Calculated properties

When MnFe8Pt2Pd [Amm2] is calculated with MACE-MPA-0 (machine-learned potential) (remark: not the ground state), the VRH shear modulus G is 49.86 GPa, the modulus of elasticity (Hill average) is 134.8 GPa, the Voigt-Reuss-Hill Poisson ratio ν_VRH is 0.351, the longitudinal sound speed in the polycrystalline material is 4.547 km s⁻¹, the polycrystalline transverse sound velocity is 2.176 km s⁻¹ and the Debye characteristic temperature from elastic data is 308.9 K.